With r2SCAN, we obtain for AgBSe₂ (I4̄2d, #122) a ΔH_f of -0.13 eV per atom.
Calculations on AlAsS₃Se (P1, #1) with r2SCAN yield a ΔH_f of -0.51 eV per atom.
With PBEsol, we obtain for Pd₂AuIn (P4/mmm, #123) a ΔH_f of -0.46 eV per atom.
Calculations on Zn₂TeS (P1, #1) with PET-OMat-S+D3(BJ) (machine-learned potential) yield a ΔH_f of -0.49 eV per atom.